Computed values

the ScNiSn (10-10) surface [P-62m] (18.5 Å thick layer) was studied in r²SCAN, where its average distance from each atom to its closest neighbor equals 2.656 Å, its film thickness (nucleus to nucleus) equals 17.00 Å and its closest atom–atom distance equals 2.565 Å.